DFT results

According to G0W0@r²SCAN, CaCN2 (calcium carbodiimide) (R-3m) has a calculated excess of the least direct gap over the band gap by G0W0, before the exciton of 0.70 eV. At the DFT-HSE06 level, GdSAt (Pmmn) shows a calculated least direct gap of 3.17 eV. At the DFT-r2SCAN level, CsLaF4 (Pnma) shows a calculated band gap of 6.96 eV. According to DFT-r2SCAN, Fe2Co2NiAl5 (P4/mmm) has a formation energy of -0.43 eV per atom.